DFT results

## the aqueous cleavage of the Mo-O bond of MoO2(OH)-OMoO2OH (a cluster model of MoO3) by HF, 3 further explicit waters, etchant at 1 mol/L, a path on which the metal first binds the new group
PBE0-D3(BJ)/SMD//B3LYP-D4 results
remark: this method missed its lab check; the change with temperature is unreliable; the metal has fewer neighbors than in many solids, so may react far more easily than its film; the metal may hold too few waters; ωB97M-V's barriers on metals are below measured ones; forms with a further bridge, which can be much lower, were left out
log10 of the Eyring rate per bond in s⁻¹ (80 °C, 1 mol/L of etchant): 5.4